Formula	Symmetry	Case	Theory	Remark	Result	experiment
CdZnHg2STe3	Amm2	-	r2SCAN	-	largest normal-mode wavenumber at the simulation cell's Brillouin-zone center 228.5 cm⁻¹; enthalpy of mixing ΔH_mix from the Amm2 end members CdHg3STe3 and CdZn3STe3 2.569 meV/atom	-
Ba2ScLiO4	P4/mmm	-	HSE06	-	computed VBM–CBM gap 3.2 eV	-
B7As2Sb5	R3m	-	WC	doubtful: it includes the strain energy of another functional's geometry	ΔHf 0.3 eV/atom	-
CsCl-type rhodium aluminide	-	-3% biaxial strain in (110), no Poisson relaxation	HSE03	-	computed VBM–CBM gap 0.0 eV	-
RbHgInBr6	P312	-	PET-OMat-S+D3(BJ) (machine-learned potential)	-	single-crystal elastic constant C44 5.53 GPa; Poisson's ratio (Hill) 0.383; longitudinal wave speed cL in a polycrystal 2.029 km/s; polycrystalline shear wave velocity 0.883 km/s; Debye temperature derived from elastic moduli 89.80 K	-
TaCo2Ni	P4/mmm	-	PBEsol	-	lowest zone-center optical phonon frequency (negative if imaginary) 162.4 cm⁻¹	-
MgZn2S3	P-4m2	-	r2SCAN	-	ΔHf -1.2 eV/atom	-
CaAg2Se2	P-3m1	with the lattice vectors of SrAg2Se2	N12-SX	-	computed smallest valence-to-conduction band gap at the same k-point 1.386 eV	-
TiPtAl	P6_3/mmc	-	HISS	without LO-TO splitting	maximum zone-center phonon frequency (no LO-TO splitting) 347 cm⁻¹	-
Cu2GaAlS4	I-4	-	LDA	-	mean atomic volume 18 Å^3/atom	-
YMn2Si2	I4/mmm	-	PBEsol+SOC	-	density of states within about 0.2 eV of the Fermi energy 0.538 states/eV per atom; largest local magnetic moment (spin contribution) 1.784 Bohr magnetons; largest orbital moment magnitude on any atom 0.028 Bohr magnetons	ordered moment 2.4 μB (for Mn)
InGaAl4N3P3	Cm	-	r2SCAN+D4	-	computed VBM–CBM gap 0.6 eV	-
Lu2ZnTiO6	R-3	-	MS-B86bl	-	mean atomic volume 12 Å^3/atom	-
B5N2As3	Imm2	-	HSE06	-	computed smallest valence-to-conduction band gap at the same k-point 0.816 eV	-
Na2LaO6I	R-3	+2% biaxial strain in (11-20), no Poisson relaxation	HSE06	-	computed smallest valence-to-conduction band gap at the same k-point 4.312 eV	-
CoCu2In2	P3m1	under 16 GPa pressure	r2SCAN+SOC	-	net magnetic moment μ 0.3 μB per atom	-